compound	symmetry	system	theory	remark	result
tetragonal Cu2InBSe4	I-4	point defect N_Se	DD-RSH-CAM	-	acceptor ionization energy (0/-) 0.48 eV; E_CBM - E(0/-) 1.64 eV
cubic Sr2NF	Fd-3m	point defect F_N	r²SCAN with HSE06 band edges	further charges may be stable	E(2+/0) - E_VBM 1.85 eV; E_CBM - E(2+/0) 0.60 eV
cubic Ca2AuSb	Fm-3m	point defect C_Sb	HSE06	-	acceptor ionization energy (0/-) 0.00 eV; E_CBM - E(0/-) 0.36 eV
monoclinic CaBi2O4	C2/c	point defect O_i	r²SCAN with HSE06 band edges	-	acceptor ionization energy (0/-) 1.80 eV; E_CBM - E(0/-) 1.87 eV
monoclinic Cu2HgSiTeS3	Cm	point defect Cr_Cu	HSE06	-	E(+/0) - E_VBM 0.90 eV; donor ionization energy (+/0) 0.30 eV; acceptor ionization energy (0/-) 1.12 eV; E_CBM - E(0/-) 0.09 eV
tetragonal Sm2Ti2O5S2	I4/mmm	point defect Nb_Ti	r²SCAN with HSE06 band edges	further charges may be stable; 4f levels left out	E(+/0) - E_VBM 1.97 eV; donor ionization energy (+/0) 0.01 eV
CdAsP	I212121	Ge on P's site	HSE06	-	E(+/0) - E_VBM 0.26 eV; donor ionization energy (+/0) 0.89 eV; acceptor ionization energy (0/-) 0.31 eV; E_CBM - E(0/-) 0.84 eV
monoclinic Tl3BSe3	P21/m	point defect Se_B	HSE06	-	E(+/-) - E_VBM 0.49 eV; E_CBM - E(+/-) 0.74 eV